Computed values

- C15 CaAl₂ (Fd-3m): PBE formation energy per atom -0.33 eV per atom [lab value: formation enthalpy = -100 kJ/mol, or -0.346 eV/atom]